We ran r²SCAN on r²SCAN+rVV10 geometries on one He atom in amorphous Si36N22C28H54 (SiCN:H, [H] = 39 at.%) (at one cell's lowest site, centred 3.08 Å from the nearest atom of the undisturbed glass, closest contact He to H 3.09 Å) (remark: not checked against measurements; the glass is a bond-switching model) and found that its solution energy (from the free gas, negative if bound) is 0.00 eV.
We ran r²SCAN with HSE06 band edges + a hydrogenic model with r²SCAN's band mass on a substitutional Cu dopant (Cu_Ge) in diamond-cubic Ge (in the growth that favours it most, with chemical potentials relative to the elements of 0 eV for Cu and 0 eV for Ge) (remark: an unsure finite-size correction; not checked against measurements) and found that its formation energy with Fermi level at valence band top (charge 0) is 1.95 eV.
When the reaction OH* + AcOH → OAc* + H2O (AcOH = acetic acid) on wurtzite CoO(0001) with 5.7 bridging OH per nm² (a model of cobalt's native oxide) (1.40 nm² cell, gas at 10 Pa) is calculated with transition-state theory on r²SCAN+rVV10 (remark: this method missed its lab check on sticking probabilities; an upper limit; no saddle was found; with estimated vibrations), the log10 of the reaction probability per collision (250 °C) is 0.0.
When an O atom (bonded to H and S, and to Ti of the surface) of intact adsorbed MeSO3H on TiN(100) (clean surface) (coverage 0.86 per nm²) is calculated with r²SCAN on r²SCAN+rVV10 geometries (remark: at best metastable, as a reacted form is lower), the Bader charge of O (ground state) is -1.29 e, the Bader charge of O (with the core hole, counting its charge) is -0.87 e and the adsorbate's gain of Bader electrons with the core hole (which overstates the charge transfer) is 0.91.
When the aqueous-phase H2O2 oxidation of the Si(SiH3)(OH)2-SiH3 cluster model of Si at its Si-Si bond (3 further explicit waters, etchant at 1 mol/L, multistep oxidation) is calculated with DLPNO-CCSD(T)/CBS//B3LYP-D4 plus ωB97M-V/SMD solvation (remark: this method missed its lab check), the Gibbs energy barrier at 25 °C (largest rise from the reactants or any minimum reached first) is 93.3 kJ/mol and the log10 of the Eyring rate per bond in s⁻¹ (25 °C, 1 mol/L of etchant) is -3.6.
When gaseous GaFCl (name: chlorofluorogallium) is calculated with binary-encounter-Bethe (BEB) theory on Hartree-Fock orbitals with an ωB97M-V threshold (remark: not checked against measurements), the electron-impact ionization rate coefficient (Maxwellian electrons, kT = 2 eV) is 1.2e-16 m³/s, the electron-impact ionization rate coefficient (Maxwellian electrons, kT = 3 eV) is 1.1e-15 m³/s, the electron-impact ionization rate coefficient (Maxwellian electrons, kT = 5 eV) is 7.5e-15 m³/s and the electron-impact ionization rate coefficient (Maxwellian electrons, kT = 10 eV) is 4.2e-14 m³/s.
We ran ωB97M-V//r²SCAN+rVV10 on atomic F adsorbed on a free monolayer of MoS2 (coverage 0.72 per nm²) (remark: not checked against measurements) and found that its adsorption energy (negative if bound) is -1.00 eV and its adsorption energy (against half a free F2 molecule) is -0.18 eV.
We ran r²SCAN with half a core hole on an O atom (neighbours In at 2.07 Å (which has 5 O), In at 2.07 Å (5 O), In at 2.08 Å (6 O)) in amorphous In-Ga-Zn oxide (In:Ga:Zn = 3:1:1) (defect-free, quenched sample 2, 1 eV broadening, energy scale calibrated to ZnO's measured peak) (remark: such values missed their lab check; a learned potential made the glass) and found that its onset of the O K-edge absorption (where the cross-section reaches 0.25 Mb) is 531.10 eV, its centroid of the O K-edge absorption (over 528 to 548 eV) is 538.43 eV, its peak energy of the O K-edge absorption (1st of 2 peaks) is 533.6 eV and its peak energy of the O K-edge absorption (2nd of 2 peaks) is 540.2 eV.
We ran r2SCAN meta-GGA on an O atom (bonded to 2 In, 1 Ga and 1 Zn; to 2 In and 1 Ga without the defect; 2.40 Å from the defect) at interstitial H (charge -1; as H on metal; nearest metals Ga at 1.8 Å, In at 2.0 Å, Zn at 2.5 Å, In at 3.1 Å and Ga at 3.2 Å) in amorphous oxide with a metal composition of In:Ga:Zn = 2:1:1 (remark: not checked against measurements; a learned potential made the glass; usually not the lowest form at this charge; without the cell's charged background, about 0.2 eV higher per unit of positive charge; with the core hole its sign may differ) and found that its initial-state O 1s binding-energy shift (relative to its element's mean in the defect-free film) is 0.13 eV and its initial-state O 1s binding-energy shift (relative to the same atom without the defect) is 0.13 eV.
When a Cu-for-Si substitution (Cu_Si) in zincblende Si0.5Ge0.5 (F-43m) (an ordered alloy, in its lowest form at each charge) is calculated with HSE06 hybrid DFT (remark: it may have changed its form; not checked against measurements), the change in formation energy at -1% strain under uniaxial stress along [110] in the most favourable orientation (charge -2, Fermi level at the valence band top) is -204 meV.
When wz-GaN:Zn,Zr with 12.5% Zn and 12.5% Zr as percentages of all cation sites (stress-free, one quasi-random Ga36Zn6Zr6N48 cell, single domain) is calculated with DFT-LDA (remark: not checked against measurements), the elastic constant C11 is 312 GPa, the elastic constant C12 is 143 GPa, the elastic constant C13 is 120 GPa, the elastic constant C33 is 280 GPa and the elastic constant C44 is 78 GPa.
We ran ωB97X-D3(BJ) on the gas-phase reaction Si(CH3)3(N(CH3)2) + C6H5OH → Si(CH3)3(OC6H5) + HN(CH3)2 (second reactant: a molecular model of a phenolic hydroxyl; surface modeled: an oxidised carbon mask, or a resist) and found that its Si-N distance (reacting bond in the first reactant) is 1.74 Å, its Si-N Mayer bond order (reacting bond in the first reactant) is 1.07, its Hirshfeld charge on the Si in the first reactant is 0.41 e, its H-O distance (reacting bond in the second reactant) is 0.96 Å and its H-O Mayer bond order (reacting bond in the second reactant) is 0.96.
We ran HSE06 on r²SCAN geometries on a Zn atom (bonded to 5 O; 3.42 Å from the defect) at an O vacancy holding one H (charge -1; as H on metal; the missing O was bonded to 2 In and 1 Ga; nearest metals In at 2.0 Å, In at 2.3 Å, Ga at 2.4 Å, Ga at 3.0 Å and Zn at 3.5 Å) in amorphous oxide with a metal composition of In:Ga:Zn = 3:1:2 (remark: such values missed their lab check; a learned potential made the glass; metals trap two of the electrons, and in HSE06 such forms are almost never as stable as charge +1) and found that its quadrupole coupling C_Q of ⁶⁷Zn is 28.5 MHz.
We ran r²SCAN-D4//PBE0-D3(BJ) on the gas-phase reaction Mg(iPr)2 → MgH(iPr) + propene (remark: not checked against measurements) and found that its reaction enthalpy at 298 K is 74.1 kJ/mol.
When the reaction Me-amd* → CH3NC(CH3)NCH2* + H* on Ni-terminated δ-Ni2Si(100) (axes b < a < c) (Me-amd: N,N'-dimethylacetamidinate) is calculated with rev-vdW-DF2 (remark: this method missed its lab check), the activation barrier from the adsorbed reactant is 0.84 eV.
When the reaction O-H* + Hf(MeCp)2Me(OMe) → O-Hf(MeCp)2(OMe)* + CH4 (Hf(MeCp)2Me(OMe) = methoxo(methyl)bis(methylcyclopentadienyl)hafnium) at a full inhibitor layer of bis(dimethylamino)dimethylsilane (bound by SiMe2(NMe2)2 + H* → SiC4H12N* + C2H7N; 2.1 per nm²) on OH-terminated amorphous SiO2 (4.1 OH nm⁻²) (1.45 nm² cell) is calculated with r²SCAN+rVV10 (remark: one patch of a glass that a learned potential made; the slab has a lower form), the Bader charge of the reacting O atom at the transition state is -1.51 e, the Bader charge of the reacting H atom at the transition state is 0.41 e, the Bader charge of the reacting Hf atom at the transition state is 2.29 e and the Bader charge of the reacting C atom at the transition state is -0.47 e.
When the gas-phase dissociation SiHMeCl⁻ → SiMeCl⁻ + H is calculated with ωB97M-V//ωB97X-D3(BJ) (remark: not checked against measurements), the dissociation energy at 0 K is 3.28 eV.
When the gas-phase dissociative electron attachment e⁻ + Sn(OH)(Me-amd) → Sn(OH) + Me-amd⁻ (Me-amd: N,N'-dimethylacetamidinato) is calculated with PBE0-D3(BJ)//ωB97X-D3(BJ) (remark: not checked against measurements), the thermochemical threshold energy at 0 K is 1.83 eV.
We ran r²SCAN with semicore states on a Zn atom (bonded to 4 O at 1.89 to 2.02 Å) in low-density a-InGaZnO4 (ρ = 5.53 g/cm³) (defect-free, quenched sample 8) (remark: such values missed their lab check; a learned potential made the glass) and found that its quadrupole coupling C_Q of ⁶⁷Zn is -21.0 MHz.
We ran r²SCAN+rVV10 on the 180° wall between polar domains on the (21-30) plane of wurtzite InN (an IDB* with a kink every 2½ cells, whose step moves those kinks, at -2% biaxial strain across the polar axis) (remark: not checked against measurements; one structure has almost no gap) and found that its wall energy is 288.7 mJ/m² and its barrier for the whole wall to move one step is 171.2 mJ/m².
When AlMe2Cl adsorbed on bare Ni(111) (coverage 1.20 per nm², reacted: split into AlCH3Cl (on Ni) and CH3 (on Ni), 1 Al-C bond opened) is calculated with r²SCAN+rVV10, the net Bader charge on the adsorbate's original atoms is 0.34 e, the work function change on adsorption is -0.34 eV and the magnitude of the adsorbate's Hirshfeld spin moment is 0.04 μB.
We ran rev-vdW-DF2 on r²SCAN+rVV10 geometries on the reaction Si-H + NH3 → Si-NH2 + H2 of one molecule with one Si-H bond in Si40C44H60 model of a-SiC:H at 42 at% H (at one 1.49 Å bond picked as typical, with the attacked Si bonded to 1 H, 2 C and 1 Si, and the leaving H to 1 Si) (remark: the same calculation in r2SCAN+rVV10 missed its lab check on reaction energies; the glass is a bond-switching model) and found that its reaction energy (from the free gas and the empty glass, with the by-product removed to the gas, negative if favourable) is -0.11 eV.
We ran ωB97M-V/C-PCM//B3LYP-D4 with no outer waters and a literature proton hydration energy on the acid dissociation [Ru(C5H7O2)(H2O)4]²⁺ ⇌ [Ru(C5H7O2)(OH)(H2O)3]⁺ + H⁺ in water (ligand, in any protonation state: acetylacetonate) (remark: the same calculation in ωB97M-V/SMD missed its lab check) and found that its pKa at 25 °C is -3.7.
When an O atom (bonded to 2 Ga and 1 Zn; 3.04 Å from the defect) at an O vacancy holding two H (charge 0; as two H on metals; the missing O was bonded to 3 Ga; nearest metals Ga at 1.8 Å, Ga at 2.0 Å, Ga at 2.4 Å, Ga at 2.8 Å and Zn at 3.2 Å) in amorphous oxide with a metal composition of In:Ga:Zn = 1:4:1 is calculated with HSE06 on r²SCAN geometries (remark: such values missed their lab check; a learned potential made the glass), the quadrupole coupling C_Q of ¹⁷O is 5.35 MHz.